hexagonal RhRu3 (0001) (P63/mmc); DFT-PBEsol; γ_surf: 2.58 J/m²
tetragonal AuNiMn2 (213) (I4/mmm); DFT-r2SCAN; γ_surf: 1.65 J/m²
chalcopyrite cadmium germanium diarsenide (110); r2SCAN+rVV10; γ_surf: 0.70 J/m²
Co6Si2B (P-62m), (11-20) surface; DFT-r2SCAN; γ_surf: 2.34 J/m²
tetragonal PtCa5Si2 (101) (I4/mcm); DFT-PBEsol; γ_surf: 0.79 J/m²
orthorhombic BiPb8Pd9CoZr9 (011) (Imm2); DFT-PBEsol; γ_surf: 1.52 J/m²
VCrAl (I4mm), (110) surface; DFT-r2SCAN; γ_surf: 2.05 J/m²
orthorhombic Cu4SiTe4 (211) (P2221); DFT-r2SCAN (remark: perhaps lowered by a distortion); γ_surf: 0.09 J/m²
hexagonal phosphorus(III) iodide (PI3) (P63), (10-12) slab; DFT-r2SCAN (remark: may be polar); γ_surf: 0.11 J/m²
ZrTi3Mn4Fe4 (P-4m2), (111) surface; DFT-r2SCAN; γ_surf: 2.37 J/m²
orthorhombic BTON (BaTaO2N) (Pmc21), (010) slab; r2SCAN+rVV10; γ_surf: 1.35 J/m²
Ni2P (P-62m), (10-11) surface, no spin; DFT-r2SCAN; γ_surf: 1.23 J/m²
YVO4 (Cmc21), (010) surface; DFT-r2SCAN; γ_surf: 0.71 J/m²
AlSi5B23 (P1), (1-10) surface; r2SCAN+rVV10 (remark: may be polar); γ_surf: 2.05 J/m²
hexagonal PtY2As2 (10-13) (P63/mmc); DFT-r2SCAN; γ_surf: 1.12 J/m²
NiAs-type MnSb (P63/mmc), (21-30) surface; DFT-r2SCAN; γ_surf: 0.90 J/m²
PrH3 (Pmmn), (110) surface; DFT-r2SCAN; γ_surf: 0.72 J/m²
Cs2Se2O7 (C2/c), (100) surface; DFT-r2SCAN; γ_surf: 0.12 J/m²
tetragonal Mo2V2TaC3 (110) (I4/mmm); DFT-PBEsol; γ_surf: 2.18 J/m²
rhombohedral ordered AsTeI0.25Cl0.75 (11-20) (R3m); r2SCAN+rVV10; γ_surf: 0.44 J/m²
hexagonal Hf3GeC2 (20-21) (P63/mmc); DFT-r2SCAN; γ_surf: 2.17 J/m²
Ta4C3 (P4122), (001) surface; DFT-r2SCAN; γ_surf: 2.06 J/m²
monoclinic NbCu2SbO6 (110) (C2/m); DFT-r2SCAN; γ_surf: 0.70 J/m²
trigonal B13O6S9 (0001) (P321); r2SCAN+rVV10; γ_surf: 0.14 J/m²